Calculated properties

triclinic Sm(NO3)3·6H2O in P-1, No. 2 was studied in r2SCAN+rVV10 shifted to the HSE06 gap, where its principal refractive index at 589 nm (37° from a) equals 1.54, its refractive index n for 589 nm light polarised at 8° to the c axis equals 1.58 and its refractive index at 589 nm for light polarized at 24° to b equals 1.67. rhombohedral AuIn2Li8 in R-3m, No. 166 was studied in r2SCAN meta-GGA, where its intensity reflection coefficient at 450 nm equals 60 %, its intensity reflection coefficient at 550 nm equals 80 %, its intensity reflection coefficient at 633 nm equals 81 % and its intensity reflection coefficient at 650 nm equals 81 %. Within r2SCAN meta-GGA, La2PdGa3 in P63/mmc is found to have a Re ε_r at 633 nm wavelength of -0.23 and an imaginary part of the dielectric function at 633 nm of 31. hexagonal AgAl3Si2Y3 in P-62m, No. 189 was studied in r2SCAN meta-GGA, where its average interband contribution to Im(ε) in the 800–2500 nm range equals 30. cubic CeNpRb2S6 in Fm-3m, No. 225 was studied in HSE06 hybrid DFT, where its computed E_gap equals 0.80 eV. Within r2SCAN meta-GGA, orthorhombic BiIn2Pt3 in Cmcm, No. 63 is found to have a d_NN(Pt–In) of 2.74 Å, a d_NN(Pt–Bi) of 2.77 Å and a closest Pt–Pt contact distance of 2.77 Å. The 119Sn nuclear gamma resonance (NGR) spectrum of trigonal Cl6CrLiSn in P-31c, No. 163 was studied in r2SCAN meta-GGA, where its tin isomer shift referenced to SnO2 or CaSnO3 equals 4.34 mm/s, its quadrupolar splitting for Sn equals 0.11 mm/s, its Sn-site V_zz equals -1.39 ×10²¹ V/m² and its Sn quadrupolar asymmetry parameter η_Q equals 0.00. Within r2SCAN+U, monoclinic Br6CeLi3 in C2, No. 5 is found to have a d_NN(Li–Br) of 2.70 Å and a d_NN(Ce–Br) of 2.91 Å.